We ran revTPSS on Cu4NiAgAl6 (space group I4/mmm) (remark: doubtful: it includes the strain energy of another functional's geometry) and found that its energy of mixing from Cu2NiAl3 and Cu2AgAl3 in the P4/mmm structure is 33.46 meV/atom.